| Crystal | Space group | System | Theory | Average nearest-neighbor outward relaxation at the defect site [Å] | Maximum change in position of a host atom [Å] |
|---|---|---|---|---|---|
| Cd2SeTe | P3m1 | neutral Se vacancy, 36-atom cell | GGA-PBE | -0.014 | 0.848 |
| InScAlN3 | P3m1 | neutral nitrogen vacancy (next to 3 In and 3 Sc), 24 atoms/cell | r2SCAN meta-GGA | -0.001 | 0.055 |
| Lu3In2N5 | C2/m | neutral nitrogen vacancy (site 1 of 3), 30 atoms/cell | DFT-LDA | 0.025 | 0.122 |
| ordered Ga0.5Al0.5N | P3m1 | neutral gallium vacancy (site 3 of 3), 48 atoms/cell | GGA-PBE | 0.179 | 0.238 |